Computed values

HfPt2Cu [I4/mmm], (100) slab, slab thickness = 4.0 Å by r2SCAN+SOC (remark: doubtful) => density of states within about 0.2 eV of the Fermi energy 0.675 states/eV per atom
Ti2MoAu [Fm-3m] by r2SCAN => density of states within about 0.2 eV of the Fermi energy 0.925 states/eV per atom, average Fermi velocity 3.196 10⁵ m/s
L21 TiCo2Al, (110) slab, slab thickness = 8.1 Å by LDA => density of states within about 0.2 eV of the Fermi energy 0.807 states/eV per atom, highest spin magnetic moment among all atomic sites 0.000 μ_B
Au3Sn2Sb, (110) film, about 13 Å thick (on the ordered crystal's own axes), with Si for the outermost Sn by PBEsol (remark: doubtful) => density of states within about 0.2 eV of the Fermi energy 0.418 states/eV per atom
TiNb4Mo5 [P4/mmm], (110) surface, 4.5 Å film by HSEsol (remark: doubtful) => density of states within about 0.2 eV of the Fermi energy 1.074 states/eV per atom
TiVS3 [P21/m], (010) slab, slab thickness = 9.7 Å by BEEF-vdW => density of states within about 0.2 eV of the Fermi energy 0.651 states/eV per atom
RuRh2Co [P4/mmm], (110) slab, slab thickness = 3.7 Å by PBEsol+SOC => density of states within about 0.2 eV of the Fermi energy 1.545 states/eV per atom, highest spin magnetic moment among all atomic sites 1.845 μ_B, magnitude of the largest atomic orbital magnetic moment 0.129 μ_B
BaAl2Si2 [I4/mmm] by r2SCAN => density of states within about 0.2 eV of the Fermi energy 0.218 states/eV per atom
B19 MoRh, (001) slab, slab thickness = 4.8 Å by r2SCAN => density of states within about 0.2 eV of the Fermi energy 1.260 states/eV per atom
GdAg2 [I4/mmm] by r2SCAN => density of states within about 0.2 eV of the Fermi energy 0.417 states/eV per atom, average Fermi velocity 5.550 10⁵ m/s, spin polarization P close to the Fermi level 7.84 %, highest spin magnetic moment among all atomic sites 7.159 μ_B
BaZnP [C2/m] by r2SCAN+SOC => density of states within about 0.2 eV of the Fermi energy 0.211 states/eV per atom
TaSnSe2 [P-6m2], (11-20) slab, slab thickness = 6.8 Å by r2SCAN => density of states within about 0.2 eV of the Fermi energy 0.348 states/eV per atom
AuAsTe [C2/m], (001) slab, slab thickness = 13.1 Å by r2SCAN => density of states within about 0.2 eV of the Fermi energy 0.121 states/eV per atom
ZrTiPdIn [P4mm] by PBEsol => density of states within about 0.2 eV of the Fermi energy 0.990 states/eV per atom, average Fermi velocity 2.782 10⁵ m/s, polycrystalline shear modulus in the Voigt-Reuss-Hill approximation 45.34 GPa, E_VRH 121.1 GPa, c11 155.2 GPa, c12 88.85 GPa
SrCo2Ga2 [P4/nmm], (100) slab, slab thickness = 6.2 Å by PBEsol => density of states within about 0.2 eV of the Fermi energy 1.001 states/eV per atom, spin polarization P close to the Fermi level -25.07 %, highest spin magnetic moment among all atomic sites 1.158 μ_B
Mg3PdAu [Cmcm] by LDA => density of states within about 0.2 eV of the Fermi energy 0.297 states/eV per atom
MoNi8 [I4/mmm] by PBEsol+SOC => density of states within about 0.2 eV of the Fermi energy 1.242 states/eV per atom
TaPt3Ni [C2/c] by HSE12s => density of states within about 0.2 eV of the Fermi energy 0.544 states/eV per atom
Ga-III [I4/mmm], (110) surface, 18.0 Å film by PBEsol+D3 => density of states within about 0.2 eV of the Fermi energy 0.398 states/eV per atom
LaPtAs [P-6m2] by r2SCAN+rVV10 => density of states within about 0.2 eV of the Fermi energy 0.332 states/eV per atom, average Fermi velocity 3.489 10⁵ m/s
TiNb2Mo3 [Amm2], (110) slab, slab thickness = 7.8 Å by PBEsol => density of states within about 0.2 eV of the Fermi energy 1.162 states/eV per atom
RbMnSe2 [I-4m2], (100) slab, slab thickness = 5.9 Å by HSE06 (remark: doubtful) => density of states within about 0.2 eV of the Fermi energy 0.128 states/eV per atom
ZrAuCu [I4mm] by HSE06 => density of states within about 0.2 eV of the Fermi energy 0.259 states/eV per atom, average Fermi velocity 2.469 10⁵ m/s
CoPt8 [I4/mmm], (110) surface, 11.7 Å film by HSE06 => density of states within about 0.2 eV of the Fermi energy 0.569 states/eV per atom, spin polarization P close to the Fermi level -8.96 %, highest spin magnetic moment among all atomic sites 2.544 μ_B